LAK on r²SCAN geometries gives a Ga atom (bonded to 5 O at 1.90 to 2.02 Å) in a-InGaZnO4 model prepared by cooling at 3 K/ps (pristine, quenched model 3) (remark: such values missed their lab check; a learned potential made the glass) a C_Q(⁷¹Ga) of -16.5 MHz.